DFT results

We ran BEEF-vdW on rescaled rev-vdW-DF2 geometries on Hf in place of one Rh atom 2.2 Å below the stepped Rh(211) surface (remark: the same calculation in rev-vdW-DF2 missed its lab check on pure metals) and found that its reaction energy ΔE for host + Hf(s) → Hf-substituted host + Rh(s) is -2.83 eV and its segregation energy E<sub>seg</sub> with respect to the same type of site at a depth of 4.5 Å (negative if this site is favoured) is -0.53 eV.